DFT results

compound & symmetry & case & theory & remark & result \\
\hline
amorphous TiO$_2$ film surface with an areal OH density of 4.1/nm² & - & reaction O-[C4H12NSi]* + Hf(NMe2)4 → O-Hf(NMe2)3* + [C4H12NSi]NMe2* (Hf(NMe2)4 = tetrakis(dimethylamido)hafnium) at a full inhibitor layer of bis(dimethylamino)dimethylsilane (bound by SiMe2(NMe2)2 + H* → SiC4H12N* + C2H7N; 2.0 per nm²), less one molecule per cell,, 1.46 nm² of surface per supercell & optB88-vdW//r²SCAN+rVV10 & not checked against measurements; one patch of a glass that a learned potential made & reaction energy (from the separated reactants to the adsorbed products) -1.54 eV \\
SnCl4 adsorbed on bare W(110) & - & coverage 0.88 per nm², reacted: split into Sn (on W) and 4 × Cl (on W), 4 Sn-Cl bonds opened & vdW-DF2 & - & shortest bond from adsorbate Sn to surface W 2.83 Å \\
triclinic hafnium zirconate & #2 & Si$_\text{Zr}$ defect, chemically ordered alloy & DD-RSH-CAM & - & transition level above valence band (0/-1) 5.36 eV; transition level below conduction band (0/-1) 1.15 eV; transition level above valence band (-1/-2) 5.67 eV; transition level below conduction band (-1/-2) 0.84 eV \\
SiMe2(NMe2)2 adsorbed on α-quartz SiO2(0001) with 9.7 geminal silanols per nm² & - & not dissociated, surface concentration 0.70E14 cm-2 & r²SCAN+rVV10 & - & deformation energy of the surface 0.69 eV; deformation energy of the adsorbate 0.16 eV; interaction energy of the deformed adsorbate and surface -1.63 eV; nonlocal dispersion term of the adsorption energy -0.37 eV \\
NH$_3$* → NH$_2$* + H* on ethylbenzene-precovered Ru(0001) (1.3 molecules/nm²) & - & 1.59 nm² cell, PhEt: ethylbenzene & harmonic transition-state theory on optB88-vdW//rev-vdW-DF2 & the same calculation in rev-vdW-DF2 missed its lab check on clean surfaces' barriers & log10 of the forward rate constant in s⁻¹ (200 °C) 0.7; log10 of the forward rate constant in s⁻¹ (300 °C) 2.8; log10 of the forward rate constant in s⁻¹ (400 °C) 4.4; log10 of the backward rate constant in s⁻¹ (300 °C, per site at unit coverages) 1.3; log10 of the reaction probability per collision from the gas (300 °C, if the layer doesn't block it) -4.9 \\
the reaction RhCl2* → RhCl* + Cl* on Rh(211) precovered with 3.7 Cl per nm² & - & 1.07 nm² cell & harmonic transition-state theory on rev-vdW-DF2 & this method missed its lab check on clean surfaces' barriers & log10 of the forward rate constant in s⁻¹ (200 °C) 9.2; log10 of the forward rate constant in s⁻¹ (300 °C) 9.8; log10 of the forward rate constant in s⁻¹ (400 °C) 10.2; log10 of the backward rate constant in s⁻¹ (300 °C, per site at unit coverages) 10.2 \\
dimerized Si(100)-(2×1) surface saturated with one H atom per dimer atom & - & reaction pyridine → C5H5N* (in which the surface's Si-Si bond parts), 1.18 nm² of surface per supercell & optB88-vdW//r²SCAN+rVV10 & r2SCAN+rVV10 missed its lab check on barriers & activation barrier (from the adsorbed state) 0.81 eV; transition-state energy (relative to the separated reactants) 0.45 eV \\
gaseous TiHF & - & name: fluorohydridotitanium & binary-encounter-Bethe (BEB) theory on Hartree-Fock orbitals with an ωB97M-V threshold & not checked against measurements; Hartree-Fock's electronic state may differ from DFT's & total electron-impact ionization cross section at 8 eV 0.0134 Å²; total electron-impact ionization cross section at 10 eV 0.197 Å²; total electron-impact ionization cross section at 12 eV 0.490 Å²; total electron-impact ionization cross section at 15 eV 1.11 Å²; total electron-impact ionization cross section at 20 eV 2.16 Å²; total electron-impact ionization cross section at 30 eV 3.61 Å² \\
TiO$_2$ in the rutile structure with Ga on 2 of the Ti sites and H on 2 of the interstitial sites in 8 formula units & - & most stable of the configurations tested, unstressed, P1 space group & HSE06 on r²SCAN+rVV10 geometries & not checked against measurements & calculated band gap 4.1 eV \\
metal-insulator-metal stack of monoclinic (010) HfO$_2$ with (001) TiN electrodes & - & O atom (bonded to 1 Hf at 1.94 Å, 1 Ti at 2.00 Å and 1 Y at 2.10 Å; bonded to the added Y; 1.9 Å into the monoclinic HfO2(010) from the electrode's outer plane) at Y on Hf's site (2.8 Å into the monoclinic HfO2(010) from the electrode's outer plane) in a stack & r²SCAN & one small model of the interface; the stack has a lower, rebuilt form & Bader charge of O (ground state) -1.31 e; gain of electrons on the atom with a core hole (in the bands within about 1 eV of the Fermi level) -0.01 \\
Ba-substituted perovskite SrTiO$_3$ (3 Ba on Sr sites per 4 formula units) & - & lowest arrangement found, (110) film at +2% biaxial strain, space group Pm, pseudocubic axes a ≤ b & PBEsol on r²SCAN+rVV10 geometries & not checked against measurements; for one orientation of the dopants & mean Born effective charge of Ti along a 6.15 e; mean Born effective charge of Ti along b 6.15 e; mean Born effective charge of Ti along c 5.69 e; mean Born effective charge of O along a -2.96 e; mean Born effective charge of O along b -2.96 e; mean Born effective charge of O along c -2.82 e \\
a shorted capacitor of polar (Pca21) Hf0.5Zr0.5O2 (001) between Ti-ended TiN(111) electrodes & - & 8 cation planes thick, ordered alloy, rock-salt TiN strained to fit the film, abrupt single-domain model, polarization counted from cubic fluorite, with 1/6 O removed for each outermost cation at its top interface, polarized away from the top interface & r²SCAN+rVV10 & not checked against measurements; the film became distorted at an interface & out-of-plane zero-field polarization of the structure in the film's middle (counted from cubic fluorite) 50.1 μC/cm²; electric displacement field in the film's middle 49.3 μC/cm²; out-of-plane strain in the film's middle (relative to the bulk at the same in-plane lattice) 0.2 %; mean out-of-plane polar cation-anion offset in the bulk 0.29 Å \\
low-density amorphous InGaZnO$_4$ (5.53 g/cm³) & - & Ga atom (neighbours O at 1.82, 1.84 and 1.87 Å; H at 1.62 Å; nearest metal Ga at 3.06 Å; 1.62 Å from the defect) at an O vacancy holding two H (charge +2; as one H on metal and a hydroxyl; the missing O was bonded to 3 In and 1 Ga; nearest metals Ga at 1.9 Å, In at 2.3 Å, In at 2.4 Å, In at 2.6 Å and In at 3.5 Å) & r²SCAN & such values missed their lab check; a learned potential made the glass; includes a lasting rearrangement of the glass & quadrupole coupling C_Q of ⁷¹Ga 7.5 MHz; field-gradient asymmetry η 0.52 \\
gas-phase reaction Rh(C5Me5)(cod) → Rh(C5Me5) + cod & - & cod: 1,5-cyclooctadiene & a collision-limit estimate on r²SCAN-D4//PBE0-D3(BJ) & not checked against measurements & log10 of an upper bound on the high-pressure rate constant in s⁻¹ (200 °C) -22.5; log10 of an upper bound on the high-pressure rate constant in s⁻¹ (300 °C) -14.9; log10 of an upper bound on the high-pressure rate constant in s⁻¹ (400 °C) -9.5 \\
wurtzite AlN co-doped with Zn (8.33% of cation sites) and Zr (8.33% of cation sites) & - & (0001) film, 0% epitaxial strain, one Al$_{40}$Zn$_4$Zr$_4$N$_{48}$ SQS supercell & LDA & not checked against measurements & longitudinal sound speed along c at open circuit 9.45 km/s \\
CH3CNCH2 adsorbed on Ni-terminated δ-Ni2Si(100) (axes b < a < c) & - & - & rev-vdW-DF2 & this method missed its lab check & formation energy (against CH4(g), NH3(g) and H2(g)) 3.19 eV \\